Simulation summary

crystal; symmetry; case; method; remark; calculated energy band gap [eV]
PbMg7Hg4Zn4S16; I-4; -; r2SCANh; -; 1.41
Ti6Ga2O; Fm-3m, No. 225; -; HSE; -; 0.31
Pb2Bi2Se5; P-3m1; -; HSE06+D3; -; 0.71
KScHBP2O9; P-1, No. 2; -; r²SCAN; -; 5.59
Mg2CdTe3; Cc, No. 9; start: r²SCAN; GW (G0W0@r2SCAN); -; 3.23
Sc15In16TiS48; P1, No. 1; -; HSE06+D3; -; 2.24
CaNd3Pt8; R3m, No. 160; -; r²SCAN; 4f levels left out; 0.00
ordered Rb2LiGa0.125Al0.875H6; C2/m, No. 12; -; r2SCANh; -; 3.39
Cd2TeBr3; P21/c, No. 14; -; HSE; -; 3.05
OsGa3; P42/mnm, No. 136; -; HSE; -; 1.15
ZrSnSe4; Imm2, No. 44; -; HSEsol; -; 0.92
CdGa4Sb4S; R3m, No. 160; -; r2SCAN+rVV10; -; 0.41